Simulation summary

We ran PBEsol+D3 on a Pb<sub>In</sub> center in K<sub>2</sub>NaInP<sub>2</sub> (space group No. 15) (1 of 4 replaced) (remark: doubtful: it includes the strain energy of another functional's geometry) and found that its substitution energy is 1.3 eV.

When a neutral Sn vacancy in Zn2SnSiO6 (space group R3) (40-atom cell) is calculated with PBE (remark: doubtful: the moment doesn't fit the electron count, so bands are partly filled on this k-mesh), the total magnetic moment per cell is 0.895 μB and the maximum local spin moment is 0.086 μB.

When a V<sub>Te</sub><sup>×</sup> center in a sheet of B<sub>2</sub>S<sub>2</sub>Te (cell size N<sub>atoms</sub> = 35) is calculated with PBE, the near-Fermi-level density of states (DOS, window half-width ≈ 0.4 eV) is 0.344 states/eV per atom.

We ran LDA on a Bi<sub>W</sub> center in NbWS<sub>2</sub>Se<sub>2</sub> (space group No. 187) (1 of 4 replaced) and found that its near-Fermi-level density of states (DOS, window half-width ≈ 0.4 eV) is 0.517 states/eV per atom.

We ran PBEsol on Al<sub>5</sub>Cu<sub>4</sub>Ni (space group No. 12) and found that its atomic volume is 13 Å^3/atom.

We ran PBE on a (110) slab of ordered Mg<sub>0.8</sub>Zn<sub>0.2</sub>O (space group No. 87) (slab thickness = 9.4 Å) and found that its electron affinity χ is 2.4 eV.

We ran PBE on a V<sub>Sn</sub><sup>×</sup> center (site 1 of 6) in ordered Sn<sub>0.75</sub>Ge<sub>0.25</sub>O<sub>2</sub> (space group No. 25) (cell size N<sub>atoms</sub> = 24) and found that its mean outward displacement of first-shell atoms from the defect site is 0.115 Å and its greatest distance moved by any host atom is 0.433 Å.

When a (010) slab of ordered CuIn<sub>0.5</sub>Al<sub>0.5</sub>O<sub>2</sub> (space group No. 12) (slab thickness = 7.6 Å) is calculated with PBEsol, the electron affinity χ is 4.4 eV.

We ran LDA on a carbon dopant on a nitrogen site (site 4 of 6) in InGaAl4N6 (space group P3m1, trigonal) (1 in 18) (remark: doubtful) and found that its total magnetic moment per cell is 0.119 μB and its maximum local spin moment is 0.057 μB.

We ran HSE03 on ordered Sn<sub>0.25</sub>Si<sub>0.25</sub>Ge<sub>0.5</sub> (space group No. 156) and found that its computed gap between the highest occupied and lowest unoccupied levels is 0.000 eV.

When a neutral Cu interstitial in wurtzite MgO (space group P63mc) (36-atom cell) is calculated with r2SCAN, the greatest distance moved by any host atom is 0.152 Å.

When a (11-20) slab of Ti<sub>4</sub>C<sub>3</sub>N (space group No. 166) (slab thickness = 6.1 Å) is calculated with PBE, the near-Fermi-level density of states (DOS, window half-width ≈ 0.2 eV) is 0.468 states/eV per atom.

When Sr2ZrTiO6 (space group P4mm) is calculated with r2SCAN, the formation energy per atom is -3.5 eV per atom.

We ran PBEsol on a (100) slab of FeB-type TiSi (space group No. 62) (slab thickness = 6.5 Å) (remark: doubtful) and found that its near-Fermi-level density of states (DOS, window half-width ≈ 0.2 eV) is 0.598 states/eV per atom.

When the (001) surface of rutile MoO2 (space group P42/mnm) (4.0 Å film) is calculated with WC, the surface formation energy is 1.8 J m-2.

When a Zn<sub>Ga</sub> center in Cu<sub>2</sub>ScGaO<sub>4</sub> (space group No. 164) (1 of 4 replaced) is calculated with vdW-DF-cx, the computed largest gap near E<sub>F</sub> is 1.536 eV and the computed gap between the highest occupied and lowest unoccupied levels is 0.000 eV.

When a S<sub>i</sub><sup>×</sup> center in CdHg<sub>2</sub>S<sub>3</sub> (space group No. 156) (pure-element reservoirs, 24-atom supercell) is calculated with PET-OMat-S+D3(BJ) (machine-learned potential), the formation enthalpy is 1.1 eV.

We ran PBE+D3(BJ) on BiSbSeS<sub>2</sub> (space group No. 160) and found that its hole eff. mass (directional harmonic avg.) is 0.348 m0, its arithmetic mean of the Voigt and Reuss shear moduli is 25.22 GPa, its isotropic Young's modulus in the Voigt–Reuss–Hill (VRH) scheme is 62.30 GPa, its single-crystal elastic constant C11 is 96.79 GPa, its single-crystal elastic constant C12 is 26.01 GPa and its single-crystal elastic constant C13 is 22.85 GPa.

When N substituting for C (next to 1 Si and 3 Ti) in TiSiC2 (space group P3m1) (under -1.5% of biaxial strain in the (0001) plane (on the ordered crystal's own axes), 1 in 16) is calculated with B3LYP, the computed largest gap near E<sub>F</sub> is 1.335 eV, the total magnetic moment per cell is 1 μB and the maximum local spin moment is 0.128 μB.

When a Ga<sub>Cd</sub> center (next to 1 S and 3 Se) in ordered Cd<sub>0.5</sub>Zn<sub>0.5</sub>S<sub>0.5</sub>Se<sub>0.5</sub> (space group No. 156) (1 of 8 replaced) is calculated with PBE, the substitution energy is 0.6 eV.

We ran PET-MAD-S 1.6 (machine-learned potential) on ordered Ga<sub>2.5</sub>Al<sub>0.5</sub>N<sub>2</sub>P (space group No. 156) and found that its arithmetic mean of the Voigt and Reuss shear moduli is 72.46 GPa, its isotropic Young's modulus in the Voigt–Reuss–Hill (VRH) scheme is 185.1 GPa, its single-crystal elastic constant C11 is 225.4 GPa, its single-crystal elastic constant C12 is 84.34 GPa, its single-crystal elastic constant C13 is 85.45 GPa and its single-crystal elastic constant C33 is 291.6 GPa.

When TaNb2MoAl12 (space group Pmmm) is calculated with LDA (remark: doubtful: it includes the strain energy of another functional's geometry), the formation energy per atom is -0.4 eV per atom.

We ran PET-MAD-S 1.6+D3(BJ) (machine-learned potential) on In<sub>2</sub>Al<sub>2</sub>BAs<sub>5</sub> (space group No. 8) and found that its minimum optical phonon frequency ω<sub>min</sub> at the Γ point (imaginary modes negative) is 52.04 cm⁻¹.

When a V<sub>Na</sub><sup>×</sup> center (site 1 of 3) in Na<sub>14</sub>Mn<sub>2</sub>O<sub>9</sub> (space group No. 147) (pure-element reservoirs, 25-atom supercell) is calculated with r2SCAN, the formation enthalpy is 0.8 eV.

When Si3Sn2Ge (space group Cm) is calculated with HSE06, the computed energy band gap is 0.8 eV.

We ran PBEsol on In<sub>2</sub>BiP (space group No. 99) and found that its near-Fermi-level density of states (DOS, window half-width ≈ 0.4 eV) is 0.301 states/eV per atom and its ΔH<sub>mix</sub> relative to InBi (P4/nmm) and InP (P4/nmm) is 40.39 meV/atom.

We ran r2SCAN on a V<sub>N</sub><sup>×</sup> center (site 6 of 7) in Hf<sub>7</sub>ZrCN<sub>7</sub> (space group No. 1) (pure-element reservoirs, 32-atom supercell) (remark: doubtful: it includes the strain energy of another functional's geometry) and found that its formation enthalpy is 3.5 eV.

When WCo (space group No. 187) is calculated with r2SCAN, the computed energy band gap is 0.0 eV.

When a (001) slab of ordered Ge<sub>0.5</sub>Si<sub>0.5</sub>O<sub>2</sub> (space group No. 14) (slab thickness = 7.1 Å) is calculated with vdW-DF-cx, the electron affinity χ is 4.2 eV.

We ran PBEsol on a Ga<sub>In</sub><sup>×</sup> center in ordered Ga<sub>0.5</sub>AlIn<sub>0.5</sub>O<sub>3</sub> (space group No. 146) (pure-element reservoirs, 40-atom supercell) and found that its formation enthalpy is -0.8 eV.

We ran PBE on ordered GaP<sub>0.8</sub>As<sub>0.2</sub> (space group No. 160) (remark: without LO-TO splitting) and found that its top zone-centre optical mode is 368 cm⁻¹.

We ran PBEsol on a (100) slab of Li<sub>2</sub>Sr<sub>2</sub>CTe (space group No. 31) (slab thickness = 8.2 Å) and found that its surface formation energy is 0.5 J m-2.